formula	functional	remark	result
amorphous Si12Se88	r2SCAN with HSE06's shift	a learned potential made the glass	n (λ = 1550 nm) 2.457
NiTaSi metallic glass (atomic ratio Ni:Ta:Si = 68:5:27)	DFT-r2SCAN	a learned potential made the glass	cv (harmonic, 100 K) 0.217 J/(g K); cv (harmonic, 150 K) 0.301 J/(g K); cv (harmonic, 200 K) 0.349 J/(g K); cv (harmonic, 250 K) 0.377 J/(g K); cv (harmonic, 300 K) 0.395 J/(g K); cv (harmonic, 400 K) 0.414 J/(g K)